HfCu2 in P6/mmm, +0.75% biaxial strain in the (0001) plane
functional: HSEsol
remark: doubtful
E_strain: 1.607 meV atom⁻¹

CdZn5S4Se2 in P3m1, +2.25% shear strain between [0001] and [11-20]
functional: LDA
E_strain: 0.829 meV atom⁻¹
shear stress: 0.574 GPa